First-principles data

compound	symmetry	case	functional	remark	result
single Cl atom on a freestanding 1H-WS2 monolayer with one S vacancy in the top surface	-	-	transition-state theory on HSE06-D3(BJ) on r2SCAN+rVV10 geometries	not checked against measurements; bonds of the sheet break open; the atom probably desorbs more easily than it passes; rough, by a factor of ten or more; no tunnelling	log10 of the escape rate through the sheet in s⁻¹ from where it lands coming from above, T = 25 °C -125.2; log10 of the escape rate through the sheet in s⁻¹ from where it lands coming from above, T = 400 °C -48.3
gas-phase conversion of Nb(OH)2F3 to Nb(OH)3F2 via protonolysis by H2O with release of HF	-	-	r2SCAN-D4//ωB97X-D3(BJ)	the same calculation in ωB97M-V missed its lab check on transition metals' reaction enthalpies	enthalpy change of the reaction at 298 K 38.8 kJ/mol
gaseous RuH(hfac)(CO)2	-	name: dicarbonyl(hexafluoroacetylacetonato)hydridoruthenium	binary-encounter-Bethe (BEB) theory on G0W0 levels//ωB97X-D3(BJ)	not checked against measurements	total EI cross section (10 eV) 0.0639 Å²; total EI cross section (12 eV) 0.775 Å²; total EI cross section (15 eV) 2.29 Å²; total EI cross section (20 eV) 6.72 Å²; total EI cross section (30 eV) 15.7 Å²; total EI cross section (50 eV) 24.9 Å²
the reaction NH3* → NH2* + H* on Ru(0001) precovered with 1.9 Me-amd per nm²	-	1.59 nm² cell, Me-amd: N,N'-dimethylacetamidinate	harmonic transition-state theory on rev-vdW-DF2	this method missed its lab check on clean surfaces' barriers	log10(k1/s⁻¹), forward step, T = 200 °C 0.6; log10(k1/s⁻¹), forward step, T = 300 °C 2.6; log10(k1/s⁻¹), forward step, T = 400 °C 4.0; log10 of the site-normalized backward rate constant in s⁻¹ at unit coverages, 300 °C 1.4
interstitial H near the interface of amorphous Al2O3 on amorphous SiO2	-	0.7 Å into the amorphous SiO2 from interface 1, bonded to 1 O at charge +1, bonded to 2 Al at charge -1	hybrid DFT (HSE06)	one site in one model	total spin moment in charge state 0 1 μB; intrinsic atomic orbital charge, H atom, q = 0 0.08 e; largest atomic Hirshfeld spin population, on H, charge state 0 0.68 μB
tungsten silicide	I4/mmm, No. 139	Rh at the W position, chemical potentials bounded by the elemental phases or spontaneous vacancy formation, competing compounds not considered	PBEsol on r2SCAN geometries	not checked against measurements; may not be converged with the cell's size	Rh impurity formation energy in the W-rich limit, referenced to bulk Rh 0.83 eV; Rh impurity formation energy in the Si-rich limit, referenced to bulk Rh -0.51 eV
HCHO* → CH2* + O* on Ir(111) precovered with 7.8 CO/nm²	-	slab area 1.03 × 10⁻¹⁴ cm² per cell	RPBE//rev-vdW-DF2	not checked against measurements; the layer rearranges into a higher form than its reference, and a lower one may exist	reaction energy with each species adsorbed separately 0.27 eV
Ce-substituted perovskite CaTiO3 (1 Ce on Ti sites per 8 formula units)	-	zero stress, P1, pseudocubic a ≤ b ≤ c	DFT (LDA)	not checked against measurements	unit-cell edge length a 3.812 Å; b 3.814 Å; lattice parameter c 3.839 Å; volume per f.u. 55.79 Å³; mean bridging-anion bond angle between neighbouring octahedra 149.7 deg; maximum deviation of the cell angles from 90° 1.4 deg
ferroelectric Pca2_1 HfO2(111) film sandwiched between Ru(0001) electrodes under short-circuit conditions	-	6 cation planes thick, hcp Ru strained to fit the film, abrupt single-domain model, polarization counted from cubic fluorite, with 1/2 N added for each outermost cation at its top interface, polarized toward the top interface	PBEsol on r2SCAN+rVV10 geometries	not checked against measurements; includes any change in the interface's reconstruction	formation energy with respect to the stoichiometric interface and N2 at 0 K, without corrections -1.12 eV per N added
gaseous SiN	-	name: silicon mononitride	binary-encounter-Bethe (BEB) theory on G0W0 levels//ωB97X-D3(BJ)	this method missed its lab check	total electron-impact ionization cross section at the peak 5.40 Å²
cluster-model (Si10, H-capped, (100)-like) edge SiH2-Si bond under oxidation by H2O2 with F⁻ in aqueous solution	-	3 more explicit waters, c(etchant) = 1 mol/L, etchant preassembled, oxidation in multiple steps	r2SCAN-D4/SMD//B3LYP-D4	this method missed its lab check	Gibbs energy of activation at 25 °C taken as the largest increase from the reactants or any preceding minimum 63.1 kJ/mol; common logarithm of the transition-state theory (TST) rate per bond per second with 1 molar pre-associated etchant at 25 °C 1.7
H transfer to the surface (SiH4* → SiH3* + H*) on the Si-terminated (112) slab of tetragonal MoSi2 with a preadsorbed F layer of 16.9 atoms nm⁻²	-	slab area 1.24 × 10⁻¹⁴ cm² per cell	harmonic transition-state theory on RPBE//rev-vdW-DF2	the surface itself rearranges; the layer rearranges into a higher form than its reference, and a lower one may exist; the layer has a lower arrangement that the search missed; may include a further rebuilding of the surface	log10 of the site-normalized backward rate constant in s⁻¹ at unit coverages, 300 °C 1.7
hydroxylated α-Al2O3(0001) surface (15.3 bridging OH nm⁻²)	-	reaction O-H* + Co(iPr-amd)2 → O-Co(iPr-amd)* + HiPr-amd (first ligand exchange; iPr-amd = N,N'-diisopropylacetamidinato), slab model with a 1.37 nm² lateral cell	rev-vdW-DF2//r2SCAN+rVV10	r2SCAN+rVV10 missed its lab check on barriers; crowded by its periodic images	activation energy from the adsorbed state 0.62 eV; apparent barrier referenced to separated reactants -0.33 eV; Ea,rev (from adsorbed products) 0.33 eV
gallium zinc oxide (amorphous, 1 Ga per 5 Zn)	-	Zn atom (bonded to 4 O; 2.44 Å from the defect) at interstitial H (charge +1; as a hydroxyl; nearest metals Zn at 2.3 Å, Zn at 2.4 Å, Zn at 2.4 Å, Ga at 2.6 Å and Zn at 3.1 Å)	HSE06 on r2SCAN geometries	such values missed their lab check; a learned potential made the glass; includes a lasting rearrangement of the glass	⁶⁷Zn C_Q -28.1 MHz
dipalladium silicide	P-62m, No. 189	interstitial Pt diffusion	DFT (r2SCAN)	-	platinum Bader net charge in the minimum-energy state -1.18 e; m_Pt, lowest-energy state 0 μB; defect-induced volume change upon relaxation, lowest-energy state 19.0 Å³; nearest platinum-silicon separation in the lowest-energy state 2.36 Å; nearest platinum-palladium separation in the lowest-energy state 2.73 Å
bare rutile GeO2(110)	-	ordered monolayer of the phosphonic acid C8H19O3P (R-PO(OH)2 → RPO3H* + H*, R = octyl, H* on a surface anion), 2.8 molecules per nm², 1 per cell	BEEF-vdW on rev-vdW-DF2 geometries	this kind of calculation missed its lab check; sensitive to the slab's thickness; such changes were mostly too negative	WF shift vs. uncoated substrate (flat-band vacuum-level step) -2.33 eV